DFT results

A Mg–Al defect pair (Mg$_{\mathrm{Ti}}$–Al$_{\mathrm{Ti}}$) in rutile (titanium dioxide) (charge 0, spin 1/2, about C1 symmetry, nucleus: Mg with 6 O at 1.99 to 2.29 Å, part of the defect, 2.98 Å from the atom with the most spin) was studied in HSE06 (remark: a lower, rearranged state exists; the isotropic part lacks core polarization), where its smallest-magnitude principal value of the ²⁵Mg hyperfine tensor equals 0.52 MHz, its magnesium-25 hyperfine interaction along the principal axis of second-strongest coupling equals 0.61 MHz and its largest-magnitude principal value of the ²⁵Mg hyperfine tensor equals -0.78 MHz.